Calculated properties

## Ir2 Ta1 V1 (P4/mmm, no. 123), P4/mmm atomic arrangement with 100% mixed pairs
GGA-PBEsol results
electronic density of states near the Fermi level (within about 0.4 eV): 0.964 states/eV per atom